Simulation summary

DFT (LDA) run on tetragonal TlAlF₄ (space group I4/mcm, No. 140) finished: calculated lowest direct band-gap energy E_dir = 4.065 eV
DFT (PBE) run on KCl finished: calculated lowest direct band-gap energy E_dir = 5.050 eV; vs expt.: band gap = 8.4 eV (rocksalt)